Calculated properties

crystal, space group, method, remark, result
"Ba₂ZnSb₂(011) on top of Ca₃BN₃(100), coincidence cell 2", -, r²SCAN+rVV10 with HSE06 band edges, -, valence offset (film less substrate) 0.431 eV; conduction offset (film less substrate) -0.245 eV
BiClTe on PtS2, -, r²SCAN+rVV10, -, binding energy 12.9 meV/Å²; spacing 3.52 Å; interface dipole -0.108 eV
"Te₂SO₇(010) on top of SrAgP(101̄4), coincidence cell 2", -, r²SCAN+rVV10 with HSE06 band edges, -, valence offset (film less substrate) -2.88 eV; conduction offset (film less substrate) 1.00 eV
ZrPtGe(100) deposited on tetragonal YSi₂(001), -, r²SCAN+rVV10, -, work of separation 4.05 J/m²; shortest distance across 2.30 Å; contact potential -0.819 eV
Ag(111) deposited on ZnSiO₃(100), -, r²SCAN+rVV10, this method failed a lab check: work of separation, work of separation 1.03 J/m²
GaSb(110) deposited on AlF₃(112̄0), -, r²SCAN+rVV10, -, work of separation 0.429 J/m²; shortest distance across 2.01 Å; interface dipole -1.65 eV
Mg(OH)2 on MoTe2, -, HSE06 with r²SCAN's spin-orbit shift, -, calculated lower sheet's gap 1.37 eV; calculated upper sheet's gap 4.69 eV
SnF₃(111) deposited on hexagonal MoS₂(0001), -, r²SCAN+rVV10, -, work of separation 0.168 J/m²; shortest distance across 3.10 Å; interface dipole 0.265 eV
In(001) on YPtSb(100), -, r²SCAN+rVV10 with HSE06 band edges, this method failed a lab check: a barrier's change between two metals on one substrate, electron barrier 0.639 eV; hole barrier 0.00381 eV
SrNb₄O₆(001) on Nd₂O₂S(0001), -, r²SCAN+rVV10 with HSE06 band edges, this method failed a lab check: a barrier's change between two metals on one substrate; 4f levels left out, electron barrier 0.834 eV; hole barrier 3.06 eV
CuAl₂(101) deposited on trigonal GeO₂(101̄1), -, r²SCAN+rVV10, -, shortest distance across 1.75 Å
"junction between In₀.₁₈₇₅Al₀.₁₂₅Ga₀.₆₈₇₅As₀.₁₂₅P₀.₈₇₅ and GaAs₁₋ₓPₓ (x = 0.875), coherently strained to (001)-oriented GaAs", -, HSE06+SOC, -, electron barrier from the first layer into the second -0.123 eV; hole barrier from the first layer into the second -0.147 eV; calculated first layer's gap 1.88 eV; calculated second layer's gap 1.61 eV
hexagonal MoTe₂(0001) deposited on Sr₃P₄(010), -, r²SCAN+rVV10, -, work of separation 0.438 J/m²; shortest distance across 3.36 Å; interface dipole 0.895 eV
R-3c ZnCO3(10-14) on R-3c GaBO3(10-14), -, r²SCAN+rVV10 with HSE06 band edges, -, valence offset (film less substrate) 0.309 eV; conduction offset (film less substrate) -0.160 eV
Au(001) on AlF3(01−12) (rhombohedral trifluoride structure), -, r²SCAN+rVV10, this method failed a lab check: a work of adhesion's change between two substrates, work of separation 0.340 J/m²; work of adhesion (at most twice the metal's surface energy) 0.344 J/m²; contact angle 139 degrees
Sc₄Ga₂O, I4/mmm, r²SCAN, -, mass that the first step takes up as Al 2.8 %
InAlAs₂(001) with a Eu overlayer, -, r²SCAN with HSE06 band edges, this method failed a lab check: a barrier's change between two contacts on one III–V crystal; this method failed a lab check: a barrier's change between two nitrides or other such compounds on Si or Ge, electron barrier 0.0566 eV; hole barrier 1.30 eV
Cu(001)/ZnWO₄(010) interface, -, r²SCAN+rVV10 with HSE06 band edges, -, electron barrier 0.564 eV
"junction between BaₓPb₁₋ₓSnO₃ (x = 0.5) and BaSnO₃, coherently strained to (001)-oriented Ba₀.₅Pb₀.₅SnO₃", -, a dielectric-dependent hybrid+SOC, -, hole barrier from the first layer into the second 0.424 eV; calculated first layer's gap 3.03 eV; calculated second layer's gap 3.18 eV
cubic GeTe(110) on top of Sr₃P₂O₈(011̄2), -, r²SCAN+rVV10 with HSE06 band edges, -, valence offset (film less substrate) 3.80 eV; conduction offset (film less substrate) -3.46 eV
SrGa2O4, P21/c, "HSE06 with spin-orbit coupling where it matters, at 300 K", -, density-of-states mass of the electrons in HSE06 0.38 mₑ
"Ba₃Nb₂O₈(0001) deposited on La₂O₂Se(0001), coincidence cell 2", -, r²SCAN+rVV10, -, work of separation 0.584 J/m²; shortest distance across 2.43 Å; interface dipole -2.04 eV
Al(111) deposited on BaAl₂O₄(0001), -, r²SCAN+rVV10, -, shortest distance across 1.79 Å; interface dipole 3.16 eV
CaFI on MoTe2, -, r²SCAN+rVV10, -, binding energy 12.3 meV/Å²; spacing 3.90 Å; interface dipole -0.108 eV